dissociative electron ionisation of isolated ZrCl2(NH2) (products: ZrCl2, NH2⁺, 2 e⁻) / ωB97M-V//ωB97X-D3(BJ) (remark: not checked against measurements) / thermochemical onset at 0 K: 15.67 eV
isolated He⁰–Sn⁰ atom pair, lowest electronic state found, relative to the separate atoms / scalar-relativistic CCSD(T) (remark: not checked against measurements) / potential energy of interaction with the atoms 2.4 Å apart: 0.095 eV / potential energy of interaction with the atoms 2.6 Å apart: 0.034 eV
amorphous In-Ga-Zn oxide (In:Ga:Zn = 5:1:3), In atom (bonded to 6 O; 3.37 Å from the defect) at interstitial H (charge +1; as a hydroxyl; nearest metals In at 2.3 Å, In at 2.5 Å, In at 2.6 Å, Ga at 2.6 Å and In at 3.2 Å) / HSE06 on r2SCAN geometries (remark: such values missed their lab check, which had only other elements; a learned potential made the glass) / ¹¹⁵In quadrupolar coupling constant C_Q: 171 MHz
gaseous HfCl4 / PBE0-D3(BJ) / r(Hf-Cl) between the central atom and the ligand: 2.302 Å / IAO atomic charge at the Hf center: 1.23 e / net atomic charge of the central hafnium atom by Bader partitioning: 2.42 e
the gas-phase ligand exchange WH2Cp2 + Al(CH3)3 → WH2(CH3)Cp + Al(CH3)2Cp / ωB97M-V//ωB97X-D3(BJ) / Eckart tunneling correction factor for the highest transition state at 100 °C: 1 / Eckart tunneling correction factor for the highest transition state at 200 °C: 1 / Eckart tunneling correction factor for the highest transition state at 300 °C: 1 / Eckart tunneling correction factor for the highest transition state at 400 °C: 1
gas-phase reaction Ge(OiPr)2 → Ge(OiPr) + OiPr / a collision-limit estimate on CCSD(T)//PBE0-D3(BJ) (remark: not checked against measurements) / maximum possible log10 k∞ at 200 °C, k∞ in s⁻¹: -24.3 / maximum possible log10 k∞ at 300 °C, k∞ in s⁻¹: -16.6 / maximum possible log10 k∞ at 400 °C, k∞ in s⁻¹: -11.1
Sn(NMe2)4 adsorbed on Si(111), with one CH3 on each top Si atom, coverage 0.87 per nm², intact / r2SCAN+rVV10 / adsorbate charge state from Bader charge analysis (net charge, electron gain negative): 0.00 e / change in vacuum level on adsorption: -0.06 eV
amorphous InGaZnO4 quenched at 3 K/ps, O atom (bonded to 1 In, 1 Ga and 1 Zn; 3.13 Å from the defect) at an O vacancy (charge +2; the missing O was bonded to 1 In and 2 Ga; nearest metals Ga at 2.2 Å, In at 2.5 Å, Ga at 2.7 Å, Ga at 3.2 Å and In at 3.7 Å) / HSE06 on r2SCAN geometries (remark: such values missed their lab check; a learned potential made the glass; includes a lasting rearrangement of the glass) / electric quadrupole coupling constant C_Q of the O-17 nucleus: 6.38 MHz
TiCr2 (Fd-3m) / RPBE + Boltzmann transport (remark: the same calculation in r2SCAN missed its lab check) / λ_mfp at 295 K, from ρλ/ρe-ph: 8.28 nm / current-weighted electron MFP at 295 K: 9.72 nm
aqueous conversion of [Fe(NO2)(H2O)5]²⁺ (pentagonal bipyramidal, sextet, ligand bound by 2 O) to [Fe(NO2)(H2O)4]²⁺ (octahedral, sextet, ligand bound by 2 O), balanced by liquid water; ligand, in any protonation state: nitrite / LC-ωPBE-D3(BJ)/SMD//B3LYP-D4 with no outer waters (remark: not checked against measurements) / ΔG° at 25 °C: 11.4 kJ mol⁻¹
Dy2O3 (Ia-3), Si on O's site / G0W0@r2SCAN + r2SCAN relaxation energies (remark: an unsure finite-size correction; the host's gap may be too narrow; the carriers probably lie mostly on the host's atoms; not converged with the cell's size; not checked against measurements; 4f levels left out) / (3+/4+) CTL above the VBM: 3.49 eV
La_Hf in the TiN(001)–m-HfO2(010)–TiN(001) capacitor stack, 2.8 Å from the electrode's outer plane at interface 1, at a site bonded to 7 O, 9.4×10¹³ per cm² / LAK (remark: one site in one model; only its sign was checked against measurements) / electron injection barrier shift (positive = EWF increase): 0.25 eV